Computed values

- BaCa2S3 [Immm]: DD-RSH-CAM theoretical smallest direct gap 3.611 eV
- Hf2Pt2ZnHg intermetallic [C2/m]: r²SCAN shortest distance from Zn to its first shell of neighbours 2.696 Å, longest distance from Zn to its first shell of neighbours 3.227 Å
- manganese nickel molybdenum oxide (Mn2NiMoO6) [R3]: GGA-PBEsol theoretical band gap 0.00 eV
- AgCu2SbTe4 [I-42m]: r²SCAN density of states within about 0.2 eV of the Fermi level 0.170 states/eV per atom, shear modulus (Hill average) 18.08 GPa, Young's modulus (Hill average) 48.38 GPa, elastic constant C11 64.51 GPa, elastic constant C12 42.88 GPa, elastic constant C13 41.88 GPa